Simulation summary

Within r2SCAN on HSE06 geometries, Tc on Zn's site in wurtzite ZnO in P63mc (charge +1, spin 2, about Cs symmetry, nucleus: Zn with 4 O at 1.95 to 1.96 Å, 3.41 Å from the atom with the most spin, mean of 2 alike) (remark: the isotropic part lacks core polarization) is found to have an isotropic ⁶⁷Zn hyperfine coupling a of 4.14 MHz and an axial ⁶⁷Zn hyperfine coupling b (A∥ = a + 2b) of 0.27 MHz.